Zr–Cu–Al–Ni glass (40 at.% Zr, 35 at.% Cu, 15 at.% Al and 10 at.% Ni) by r2SCAN (remark: a learned potential made the glass) => harmonic heat capacity (500 K) 0.355 J/(g K), harmonic heat capacity (600 K) 0.358 J/(g K)
amorphous HfAlSiOx (Hf:Al:Si = 50:28:22) by r2SCAN+rVV10 (remark: a learned potential made the glass) => harmonic heat capacity (500 K) 0.458 J/(g K), harmonic heat capacity (600 K) 0.479 J/(g K)
amorphous Ga-In-Zn-O (cation ratio Ga:In:Zn = 41:32:27) by r2SCAN+rVV10 (remark: a learned potential made the glass) => harmonic heat capacity (100 K) 0.198 J/(g K), harmonic heat capacity (150 K) 0.284 J/(g K), harmonic heat capacity (200 K) 0.350 J/(g K), harmonic heat capacity (250 K) 0.399 J/(g K), harmonic heat capacity (300 K) 0.435 J/(g K), harmonic heat capacity (400 K) 0.481 J/(g K)
amorphous Ga–Ge–Te (6 at.% Ga, 37 at.% Ge and 57 at.% Te) by r2SCAN+rVV10 (remark: a learned potential made the glass) => harmonic heat capacity (500 K) 0.238 J/(g K), harmonic heat capacity (600 K) 0.238 J/(g K)